Calculated properties

Crystal & Functional & Minimum optical phonon frequency ω$_{min}$ at the Γ point (imaginary modes negative) [cm^-1] \\
\hline
cubic dirubidium sulfide & SevenNet-0 (machine-learned potential) & 66.38 \\